SnBiTe3 (No. 148) was studied in r2SCAN+D3(BJ) (remark: doubtful: it includes the strain energy of another functional's geometry), where its energy of formation equals -0.20 eV/atom.

ordered Ba3Sn0.5Si0.5O (No. 123) was studied in DFT-HSE06 (remark: doubtful: it includes the strain energy of another functional's geometry), where its energy of formation equals -1.39 eV/atom.

GaAl5P4As2 (Cm) (-2% biaxial strain in the (001) plane) was studied in DFT-PBEsol, where its hole mass (harmonic mean over directions) equals 0.358 m_e, its energy relative to the unstrained cell equals 7.933 meV/atom and its mean in-plane stress, positive in tension equals -3.028 GPa.

Within DFT-r2SCAN, LaZrNO2 (No. 51) (on the lattice of LaTiNO2) is found to have a mean distance to the nearest neighbour of 2.067 Å and a mean distance from the Zr site to its 6 nearest neighbours of 1.991 Å.